When LaLuInF7 (Amm2) is calculated with HISS, the calculated minimum direct band gap is 5.747 eV.